Na₃ReBr₂Cl₆ [C2/m] by r2SCAN+rVV10 => ΔHf -1.34 eV per atom
Cs₂Au₂Hg [C2/c] by r²SCAN => ΔHf -0.32 eV per atom
Sr₂CdPuO₆ [P2₁/c] by r2SCAN+U => ΔHf -2.71 eV per atom
Ca₂Ni₃Cu₄ [Fmmm] by r²SCAN => ΔHf -0.07 eV per atom